First-principles data

NH₃ adsorbed on (CH₃)₃CN-precovered Mo(110) with 2.9 (CH₃)₃CN per nm², in-plane cell area 1.75 nm²
functional: RPBE//rev-vdW-DF2
remark: the same calculation in rev-vdW-DF2 missed its lab check on clean surfaces; the clean surface's cell may differ in width
adsorption energy difference from the bare surface (positive if weaker): 0.55 eV